First-principles data

Formula & Symmetry & System & Functional & Result \\
\hline
copper (Cu) & Fm$\bar{3}$m, cubic & random substitution of copper by phosphorus, 5.8 per 100 lattice sites & GGA-PBEsol & shortest distance from P to the nearest P 2.91 Å; shortest distance from P to the nearest Cu 2.32 Å; shortest distance from Cu to the nearest Cu 2.45 Å \\
NiSi2 & Fm-3m & randomly placed P atoms on Si sites, 12.1 per 100 lattice sites, or 18% of the Si sites & GGA-PBEsol & shortest distance from P to the nearest P 2.69 Å; shortest distance from P to the nearest Ni 2.29 Å; shortest distance from P to the nearest Si 2.60 Å; shortest distance from Ni to the nearest Ni 3.73 Å; shortest distance from Ni to the nearest Si 2.30 Å; shortest distance from Si to the nearest Si 2.62 Å \\
ruthenium (Ru) & P6$_3$/mmc, hexagonal & random substitution of ruthenium by phosphorus, 12.0 per 100 lattice sites & GGA-PBEsol & shortest distance from P to the nearest P 2.60 Å; shortest distance from P to the nearest Ru 2.26 Å; shortest distance from Ru to the nearest Ru 2.50 Å \\